First-principles data

formula  space group  functional  remark  CBM effective mass [mₑ]
Sc₂SiGeO₇  No. 8  DFT-r2SCAN  -  2.17
HfSnTe₄  No. 82  DFT-r2SCAN  -  0.51
SrSiN₂  No. 64  DFT-r2SCAN  -  0.44
ordered BiPTe₂I₁.₅Br₀.₅  No. 8  r2SCAN+D3(BJ)  -  0.38
AgCuAl₂Se₄  No. 121  HISS+SOC  -  0.18
LiSrAs  No. 194  DFT (LDA)  -  0.38
K₂H₂Se  No. 15  DFT-r2SCAN  doubtful: two programs disagree under PBEsol  0.61
LiTaN2  R-3m  DFT (LDA)  -  0.53
Cs2K2ZnP2  R-3m  SOGGA  -  0.29
Sc5AlN6  P2/m  optPBE-vdW  doubtful: the gap is so narrow that the bands may be inverted  0.23
ordered LiTa₀.₅Nb₀.₅O₃  No. 1  DFT-PBEsol  doubtful  3.20
Bi₄S₃OCl₄  No. 156  rVV10  doubtful  0.74
In₂TeS₄  No. 12  r2SCAN+D3(BJ)  -  0.34
TePI  No. 156  DFT (LDA)  doubtful  0.19
CsScS2  R-3m  DFT-r2SCAN  -  0.54
Y₂Si₂Se₇  No. 12  DFT (LDA)  doubtful: the gap is so narrow that the bands may be inverted  0.29